{"compound": "Hf3VIn2C2", "space_group": "P3m1", "method": "r²SCAN", "Vzz(V) [×10²¹ V/m²]": 1.39, "vanadium electric field gradient (EFG) asymmetry parameter": 0.79, "absolute value of eQV_zz/h at the vanadium nucleus [MHz]": 1.75, "highest-frequency V NQR line [MHz]": 0.350}
{"compound": "FeIn₂S₄ (iron indium sulfide)", "space_group": "Fd3̄m", "method": "r²SCAN", "mean energy of the filled sulfur 3p states measured from the valence band edge [eV]": -3.57}
{"compound": "ScPt₇Si₂ (scandium platinum silicide)", "space_group": "I4/mmm", "method": "r²SCAN", "D(EF) with spin-orbit interaction [per eV per atom]": 0.26, "cohesive energy with SOC [eV atom⁻¹]": 5.84}
{"compound": "Y₃MgIn₃Te₈ (yttrium magnesium indium telluride)", "space_group": "R3̄m", "method": "r2SCAN+rVV10", "plasma frequency [eV]": 2.15, "vF,rms [×10⁵ m/s]": 3.55, "ρ0 × λ [×10⁻¹⁶ Ω m²]": 41.6, "ωp,min [eV]": 2.01, "largest intraband plasma frequency [eV]": 2.41, "resistivity × MFP along the best axis [×10⁻¹⁶ Ω m²]": 36.8}